We ran rev-vdW-DF2 on tetragonal Mn2PCl in P4mm, tetragonal and found that its largest spin moment on one atom is 3.350 μB.

When tetragonal Mn6In2CN in P4/mmm, tetragonal is calculated with LDA (remark: doubtful: it includes the strain energy of another functional's geometry), the formation energy is -0.16 eV per atom.

We ran HSE on TiVO4 in P-421m (-3% uniaxial strain along [001]) and found that its largest spin moment on one atom is 0.769 μB.

We ran GGA-PBEsol on orthorhombic WMoS3O in Imm2, orthorhombic (remark: doubtful: the cells may differ in a second way, such as a distortion that only some of them made, so their differences needn't come from the stated change) and found that its formation energy is -0.75 eV per atom.